* KIn3Br4 in #65: rev-vdW-DF2 calculated direct gap Eg,dir 1.405 eV
* TaNiGa in #216: MS-PBEl calculated direct gap Eg,dir 0.287 eV